Computed values

Task: estimate the MACE-MPA-0+D3(BJ) (machine-learned potential) result for Sr<sub>2</sub>Al<sub>2</sub>Si<sub>2</sub>PN<sub>5</sub> in P1, No. 1.
Answer: ΔE<sub>f</sub> -1.17 eV/atom

Task: estimate the DFT (PBEsol) result for Cd<sub>3</sub>Hg<sub>2</sub>STe<sub>4</sub> in R3m, No. 160.
Answer: ΔE<sub>f</sub> -0.30 eV/atom

Task: estimate the PET-OMat-S (machine-learned potential) result for ZrV<sub>3</sub>C<sub>4</sub> in Pmm2, No. 25 (remark: doubtful: it relaxed to a cell whose proportions differ from the given one's by over 8%).
Answer: ΔE<sub>f</sub> 0.01 eV/atom

Q: What does DFT (LDA) give for cubic titanium disulfide?
A: The ΔE<sub>f</sub> is -1.45 eV/atom.
Experiment gives TiS2 (A (low-temperature solid), P-3m1) a formation enthalpy of -407.1 kJ/mol (298 K).